orthorhombic Ga3Mo3Nb3ScTi2 (Cmm2) by DFT (PBEsol) (remark: doubtful: it relaxed to a cell whose proportions differ from the given one's by over 8%) → ΔHf -0.31 eV per atom